Calculated properties

optB88-vdW//rev-vdW-DF2 predicts that H loss from adsorbed CH<sub>3</sub>OH to give CH<sub>3</sub>O* and H* on Ru(0001) after preadsorption of 1.3 C5H5 per nm² (surface cell area 1.59 nm²) (remark: the same calculation in rev-vdW-DF2 missed its lab check on clean surfaces' barriers; any barrier to entering the layer is left out) has an energy of the transition state relative to the gas-phase reactant of -0.06 eV.
RPBE//rev-vdW-DF2 gives the reaction Pt(CH3)2(cod)* → Pt(cyclo[CH2CH2CHCHCH2CHCHCH])(CH3)2* + H* on Pt(111) (cod: 1,5-cyclooctadiene) (remark: it probably has a faster way to split) an energy of the transition state relative to the gas-phase reactant of 0.82 eV.
RPBE//rev-vdW-DF2 predicts that the reaction HCOOH* → CHOH* + O* on Ir(111) precovered with 1.2 (EtCp) per nm² (1.61 nm² cell) (remark: any barrier to entering the layer is left out) has an energy of the transition state relative to the gas-phase reactant of 1.14 eV.
RPBE//rev-vdW-DF2 predicts that the reaction TiCpCl3* → TiCpCl2* + Cl* on Al-terminated Al3Ti(110) precovered with 7.1 CH3 per nm² (1.4 nm² cell) (remark: the layer has a lower arrangement that the search missed; the saddle has no imaginary mode on a rigid slab; the program warned about an electronic state; the search may have missed a lower arrangement of the layer; the layer is metastable) has an energy of the transition state relative to the gas-phase reactant of 1.76 eV.
optB88-vdW//rev-vdW-DF2 predicts that the reaction Rh(cod)(Cp)* → Rh(Cp)* + cod* on Rh(211) precovered with 11.2 H per nm² (1.78 nm² cell, cod: 1,5-cyclooctadiene) (remark: the same calculation in rev-vdW-DF2 missed its lab check on clean surfaces' barriers; DFT didn't follow the whole path) has an energy of the transition state relative to the gas-phase reactant of -0.49 eV.
optB88-vdW//rev-vdW-DF2 predicts that the reaction Sc(N(CH3)2)3* → Sc(CH3NCH2)(N(CH3)2)2* + H* on Al/Sc-terminated Al3Sc(111) precovered with 10.3 H per nm² (2.03 nm² cell) (remark: the same calculation in rev-vdW-DF2 missed its lab check on clean surfaces' barriers) has an energy of the transition state relative to the gas-phase reactant of -1.37 eV and an energy of the transition state less that on the clean surface, both relative to the gas of 0.75 eV.
RPBE//rev-vdW-DF2 gives HCHO* → HCO* + H* on Mo(110) precovered with 10.7 F/nm² (surface cell area 1.12 nm²) (remark: the layer has a lower arrangement that the search missed; the layer rearranges into a higher form than its reference, and a lower one may exist; any barrier to entering the layer is left out) an energy of the transition state relative to the gas-phase reactant of -0.78 eV.
RPBE//rev-vdW-DF2 predicts that the reaction RhCl(CO)2* → RhCl(CO)* + CO* on Si-terminated MnP-type RhSi(011) (axes b < a < c) precovered with 20.2 Rh per nm² (surface cell area 1.58 nm²) (remark: the surface itself rearranges) has an energy of the transition state relative to the gas-phase reactant of -3.04 eV.
r2SCAN+rVV10//rev-vdW-DF2 predicts that the reaction Ni(Me-amd)2* → Ni(Me-amd)* + Me-amd* on Al/Ni-terminated NiAl(110) precovered with 2.4 Me-amd per nm² (1.64 nm² cell, Me-amd: N,N'-dimethylacetamidinate) (remark: the same calculation in rev-vdW-DF2 missed its lab check on clean surfaces' barriers; the barrier may be far too high, as the path may not begin at the reactant's lowest pose; the saddle has no imaginary mode on a rigid slab; any barrier to entering the layer is left out) has an energy of the transition state relative to the gas-phase reactant of -1.32 eV.
r2SCAN+rVV10//rev-vdW-DF2 gives the elementary step Co(CH<sub>2</sub>CHCH<sub>2</sub>)(CO)<sub>3</sub>* → Co(CH<sub>2</sub>CHCH<sub>2</sub>)(CO)<sub>2</sub>* + CO* on CoSi(100) (Co/Si termination) precovered with 2.6 N(CH<sub>3</sub>)<sub>2</sub> per nm² (surface cell area 1.56 nm²) (remark: the same calculation in rev-vdW-DF2 missed its lab check on clean surfaces' barriers; the slab's lower magnetic state isn't used) an energy of the transition state relative to the gas-phase reactant of -1.64 eV.
RPBE//rev-vdW-DF2 gives the reaction SiHCl<sub>3</sub>* → SiHCl<sub>2</sub>* + Cl* on Si-terminated tetragonal MoSi<sub>2</sub>(112) precovered with 2.4 (CH<sub>3</sub>)<sub>3</sub>CN per nm² (surface cell area 1.65 nm²) (remark: the barrier may be too low, as DFT didn't follow the whole path) an energy of the transition state relative to the gas-phase reactant of 2.67 eV.
optB88-vdW//rev-vdW-DF2 predicts that Cl transfer to the surface (WO<sub>2</sub>Cl<sub>2</sub>* → WO<sub>2</sub>Cl* + Cl*) on the Si-terminated (112) slab of tetragonal WSi<sub>2</sub> with a preadsorbed H layer of 7.2 atoms nm⁻² (surface cell area 1.24 nm²) (remark: the same calculation in rev-vdW-DF2 missed its lab check on clean surfaces' barriers; the saddle has no imaginary mode on a rigid slab; the layer rearranges into a higher form than its reference, and a lower one may exist) has an energy of the transition state relative to the gas-phase reactant of -1.92 eV and an energy of the transition state less that on the clean surface, both relative to the gas of 0.31 eV.
RPBE//rev-vdW-DF2 gives Si<sub>2</sub>Cl<sub>6</sub>* dissociation into SiCl<sub>2</sub>SiCl<sub>3</sub>* and Cl* on Si-terminated TaSi<sub>2</sub>(10-12) with 5.2 preadsorbed I atoms per nm² (surface cell area 1.53 nm²) (remark: the saddle has no imaginary mode on a rigid slab) an energy of the transition state relative to the gas-phase reactant of 2.77 eV.
rev-vdW-DF2 predicts that the reaction SiH3CH3* → SiH2CH3* + H* on Si-terminated C54-TiSi2(111) precovered with 4.4 CH3CH(CH3)O per nm² (1.36 nm² cell) (remark: this method missed its lab check on clean surfaces' barriers; the layer has a lower arrangement that the search missed; the saddle has no imaginary mode on a rigid slab; the surface itself rearranges; counts from the reactant's rearranged layer; the top may be too high, as its layer is in a higher form than the reactant's; the search may have missed a lower arrangement of the layer; a reactant or product has no intact minimum) has an energy of the transition state relative to the gas-phase reactant of 1.05 eV.
r2SCAN+rVV10//rev-vdW-DF2 gives adsorbed Al(CH<sub>3</sub>)<sub>2</sub>Cl splitting into adsorbed Al(CH<sub>3</sub>)Cl and adsorbed CH<sub>3</sub> on the Al-terminated (100) facet of RuAl, precovered with 1.9 PF<sub>3</sub> nm⁻² (surface cell area 1.07 nm²) (remark: the same calculation in rev-vdW-DF2 missed its lab check on clean surfaces' barriers; the surface itself rearranges) an energy of the transition state relative to the gas-phase reactant of -1.33 eV and an energy of the transition state less that on the clean surface, both relative to the gas of -0.57 eV.
RPBE//rev-vdW-DF2 predicts that the reaction Pt(CH3)3(Cp)* → Pt(CH3)2(Cp)* + CH3* on Si-terminated PtSi(011) (axes b < a < c) precovered with 17.7 Pt per nm² (surface cell area 1.58 nm²) (remark: the barrier may be far too high, as the path may not begin at the reactant's lowest pose) has an energy of the transition state relative to the gas-phase reactant of 1.06 eV.